Computed values

| crystal | symmetry | case | functional | remark | lowest stable net charge [e] |
|---|---|---|---|---|---|
| zinc-blende CdTe | F-43m | Sn on Te's site | r2SCAN+rVV10 with HSE06 band edges | a charge may not be stable; a further charge may be stable | -2 |
| Si2ON2 | Cmc21 | Sb on Si's site | r2SCAN with HSE06 band edges | a charge may not be stable; the carriers may be the host's own; a further charge may be stable; this method missed its lab check | -4 |
| 4H-SiC | P63mc | Cu on C's site, on the 2a site with 4 Si neighbours at a mean 1.89 Å | HSE | a further charge may be stable; a charge may not be stable; this method missed its lab check | -2 |
| h-boron nitride | - | Pt at an interstitial site | r2SCAN+rVV10 with HSE06 band edges | a lower state may be missing | -2 |